Calculated properties

Calculations on Bi2ScSbSe6 (Cm, no. 8) with HSE06+D3 yield a computed bandgap of 1.25 eV.

With DD-RSH-CAM, we obtain for Ca6HfO8 (Fm-3m) a computed bandgap of 7.66 eV.

Calculations on the (101) intermetallic Zr5RuFe4 surface (P4/mmm, no. 123) (12.4 Å thick film) with DFT (r2SCAN) yield a computed bandgap of 0.00 eV.

With hybrid DFT (HSE06), we obtain for the (110) intermetallic TaMn4Al3 surface (P4/mmm, no. 123) (8.5 Å thick film) a computed bandgap of 0.00 eV.

Calculations on the (110) intermetallic Mn4Co3Ni surface (P4/mmm, no. 123) (4.0 Å thick film) with hybrid DFT (HSE06) yield a computed bandgap of 0.00 eV.

With hybrid DFT (HSE06), we obtain for Sc3SiSe (P21/m, no. 11) a computed bandgap of 0.00 eV.

Calculations on a (110)-oriented film of indium manganese iodide (InMnI3) (approximately 8 Å thick, indexed in the unit cell of the ordered structure) with HSE12 (remark: not the ground state) yield a computed bandgap of 3.23 eV.

Calculations on the (010) intermetallic V2Rh3 surface (Immm, no. 71) (7.1 Å thick film) with HISS yield a computed bandgap of 0.00 eV.

With r2SCAN+rVV10+SOC, we obtain for the (110) surface of La2InGa (P4/mmm) (5.4 Å film) a computed bandgap of 0.00 eV.

Calculations on SbP (P-1, no. 2) with HSE06+D3(BJ) yield a computed bandgap of 0.00 eV.

Calculations on the (100) surface plane of magnesium lanthanum palladium silicide (MgLaPdSi2) (I-4m2, no. 119) (6.3 Å thick film) with hybrid DFT (HSE06) yield a computed bandgap of 0.00 eV.

With hybrid DFT (HSE06), we obtain for the (11-20) surface of Y3Sb2Se (P-3m1) (4.2 Å film) a computed bandgap of 0.00 eV.

With evGW0@r2SCAN, we obtain for Mg2Pb3GeSn2Se8 (C2/m, no. 12) a computed bandgap of 0.57 eV.

With HSEsol, we obtain for a (0001)-oriented film of intermetallic NbCo3 (about 14 Å thick, with rhodium in place of the outermost cobalt) a computed bandgap of 0.00 eV.

With hybrid DFT (HSE06), we obtain for strontium aluminum oxide (Sr3AlO) (Pm-3m, no. 221) a computed bandgap of 0.00 eV.

With DFT-PBEsol, we obtain for SrCaIn2Al2Se8 (P422) a computed bandgap of 1.25 eV.

With hybrid DFT (HSE06), we obtain for ZnCd4Se4S (P1, no. 1) a computed bandgap of 1.72 eV.

With DFT (r2SCAN), we obtain for the (110) surface of Pd3AuZn4 (P4/mmm) (6.1 Å film) a computed bandgap of 0.00 eV.

Calculations on the (110) surface of FePt2Zn (P4/mmm) (9.8 Å film) with hybrid DFT (HSE06) yield a computed bandgap of 0.00 eV.

With WC, we obtain for the (110) Sc2AsSb surface (P4/mmm, no. 123) (8.4 Å thick film) a computed bandgap of 0.00 eV.

Calculations on the (11-20) Ga4BP4Sb surface (R3m, no. 160) (3.8 Å thick film) with DFT (LDA) yield a computed bandgap of 1.33 eV.

With hybrid DFT (HSE06), we obtain for Sn2Hg2Ag4Se3STe4 (Cm, no. 8) a computed bandgap of 0.18 eV.

With DFT (r2SCAN), we obtain for HCoOCl (P63mc, no. 186) a computed bandgap of 1.75 eV.

With DFT-PBEsol, we obtain for the (11-20) CdPb2SeTe2 surface (P3m1, no. 156) (4.4 Å thick film) a computed bandgap of 1.10 eV.